gaseous SiMe3(CH2Ph), name: (benzyl)trimethylsilane by G0W0@ωB97X-D3(BJ)//ωB97X-D3(BJ) -> E_B of occupied level 13 (numbered from the HOMO, degenerate levels grouped) 16.9 eV, E_B of occupied level 14 (numbered from the HOMO, degenerate levels grouped) 18.9 eV, E_B of occupied level 15 (numbered from the HOMO, degenerate levels grouped) 19.5 eV
CpH adsorbed on Al/Ru-terminated RuAl(110) by detailed balance with unit sticking on optB88-vdW//rev-vdW-DF2 (remark: the same calculation in rev-vdW-DF2 missed its lab check on binding energies) -> log₁₀ of the desorption rate coefficient in s⁻¹ at 200 °C -2.2, log₁₀ of the desorption rate coefficient in s⁻¹ at 300 °C 1.3, log₁₀ of the desorption rate coefficient in s⁻¹ at 400 °C 3.7
NH/TiN(111) (1 ML, bulk-continuation N sites), C atom (in C5H5Mg; bonded to H, 2 C and Mg; one of 5 alike) of the adsorbed product of the step N-H* + MgCp2 → N-Mg(C5H5)* + CpH, coverage 1.08 per nm² by RPBE ΔSCF on r2SCAN+rVV10 geometries (remark: not checked against measurements; an idealized termination; the product may have lower forms; the hole is probably overscreened in this small cell) -> core-level C 1s binding-energy shift (relative to C bonded to H, 2 C and Mg in gaseous MgCp2, after adding the adsorbate-free surface's work function) -2.47 eV
EtSH adsorbed on Ge(110), with one H on each top Ge atom, coverage 0.74 per nm², intact by r2SCAN+rVV10 -> shortest non-bonded adsorbate H to surface Ge distance 3.01 Å
zinc-blende GaP (F-43m), Cd on Ga's site next to a vacancy of P, charge +1, spin 1/2, about Cs symmetry, nucleus: Ga with 3 P at 2.31 to 2.32 Å, 4.3 Å from the atom with the most spin by HSE06 (remark: this charge is never the stable one) -> N↑ − N↓ in the atom's Voronoi cell 0.149 electrons, site-projected net spin of s character (PAW sphere) 0.003 electrons, spin-up minus spin-down p occupation in the atom's PAW sphere 0.059 electrons, d-orbital spin population in the atom's PAW sphere 0.002 electrons
reaction 1/2 [ScBr3]2(g) + 5/2 SiH3CH3(g) → ScSi(s) + 3/2 SiBr2(g) + 5/2 H2(g) + 5/2 CH4(g) by rev-vdW-DF2 (remark: this method missed its lab check, putting depositions too far uphill) -> electronic reaction energy ΔE_r 2.46 eV, Gibbs reaction energy at 200 °C, all gases at 1 bar each 0.52 eV, Gibbs reaction energy at 300 °C, all gases at 1 bar each 0.13 eV, Gibbs reaction energy at 400 °C, all gases at 1 bar each -0.26 eV
cleavage of hydrogen from surface-bound AlH₂I, with AlHI and H both staying adsorbed, on Ni₂Al₃(10-11) terminated by aluminum by harmonic transition-state theory on rev-vdW-DF2 (remark: this method missed its lab check on barriers) -> log10(k_1/s⁻¹), forward step, T = 200 °C 7.5, log10(k_1/s⁻¹), forward step, T = 300 °C 8.5, log10(k_1/s⁻¹), forward step, T = 400 °C 9.1, 300 °C reverse rate constant per site at unit coverages, log10(k/s⁻¹) 9.1, log10 of the reactive uptake coefficient per gas-surface collision at T = 300 °C 0.0
gas-phase dissociation Nb(tBu)F4⁺ → Nb(tBu)F3 + F⁺ by ωB97M-V//ωB97X-D3(BJ) (remark: not checked against measurements; the ion is at best metastable) -> energy change on dissociation at 0 K 14.02 eV
HfO₂ (No. 29), W substitutional on Hf (WHf), net spin 0 μB at charge -4 and 1 μB at charge -5 by HSE06 (remark: one charge is never the lowest (negative U); an unsure charge correction) -> mass-weighted displacement ΔQ between charge states -4 and -5 2.99 amu^½ Å, maximum atomic displacement between charge states -4 and -5 0.17 Å
amorphous indium-zinc oxide (5:1 In:Zn), nearest metal to an H on metal at interstitial H (charge -1) by LAK ΔSCF on r2SCAN geometries (remark: not checked against measurements; a learned potential made the glass; some sites aren't minima in HSE06; some sites include a lasting rearrangement of the glass; most sites probably have a lower form) -> 1-sigma scatter of the In 3d core-electron binding energy shift (ΔCEBE) across 25 sites where the atom concerned is indium 0.30 eV
Si–Ge bond cleavage in Si(GeH₃)₂(OH)-GeH₃ (SiGe cluster model) by OH⁻ and N(CH₃)₄⁺ in aqueous solution, 3 further explicit waters, etchant at 1 mol/L, its parts already together, associative path by ωB97M-V/SMD//B3LYP-D4 (remark: this method missed its lab check; ωB97M-V's barriers for Ge and SiGe are far above those from measured etch rates) -> Gibbs energy of activation at 25 °C taken as the largest increase from the reactants or any preceding minimum 56.0 kJ/mol, lg(k/s⁻¹) per bond from Eyring theory at 25 °C and c(preassociated etchant) = 1 mol/L 3.0
gaseous Pt(CO)2(PH3), name: dicarbonyl(phosphine)platinum by G0W0@ωB97X-D3(BJ)//ωB97X-D3(BJ) (remark: not checked against measurements) -> E_B of occupied level 1 (numbered from the HOMO, degenerate levels grouped) 8.3 eV, E_B of occupied level 2 (numbered from the HOMO, degenerate levels grouped) 8.9 eV, E_B of occupied level 3 (numbered from the HOMO, degenerate levels grouped) 9.1 eV, E_B of occupied level 4 (numbered from the HOMO, degenerate levels grouped) 9.6 eV, E_B of occupied level 5 (numbered from the HOMO, degenerate levels grouped) 10.0 eV, E_B of occupied level 6 (numbered from the HOMO, degenerate levels grouped) 13.1 eV
Ta2C (P-3m1), dissolved Sb, rich limits set by the pure elements or spontaneous vacancies, ignoring other compounds by RPBE on r2SCAN geometries (remark: not checked against measurements) -> equilibrium activation energy for diffusion by the interstitial mechanism, relative to its most stable site (Ta-rich limit) 7.47 eV, equilibrium activation energy for diffusion by the interstitial mechanism, relative to its most stable site (C-rich limit) 8.46 eV
cation-codoped polar orthorhombic HfO₂ containing Sc (3.12% of cation sites) and V (3.12% of cation sites), stress-free, one quasi-random Hf30ScVO64 cell by r2SCAN (remark: not checked against measurements) -> Hill average of the bulk modulus, K_H 196 GPa, shear modulus (Voigt–Reuss–Hill average) 107 GPa
adsorbate-free Rh(111), surface Rh atom (bonded to 9 Rh, and to 2 C of the adsorbate; 0.2 Å above the adsorbate-free surface's top heavy atom) beside intact adsorbed dicobalt hexacarbonyl tert-butylacetylene, coverage 1.01 per nm² by PBEsol ΔSCF on r2SCAN+rVV10 geometries (remark: its lab check passed, but had no case like this; partly dissociated, with a bond stretched by over 18%; at best metastable, as a reacted form is lower) -> Rh 3d5/2 core-level shift with respect to the substrate line -0.12 eV
ZB GaAs, Sn–vacancy defect pair (SnGa–VGa), charge -1, spin 1/2, about C1 symmetry, nucleus: As with 4 Ga at 2.45 to 2.48 Å, 4.07 Å from the atom with the most spin, the higher in isotropic coupling's size of 2 such by PBEsol on HSE06 geometries (remark: probably depends on the cell's size; sensitive to the k-mesh) -> ⁷⁵As nuclear quadrupole coupling constant 8.36 MHz, N↑ − N↓ in the atom's Voronoi cell 0.043 electrons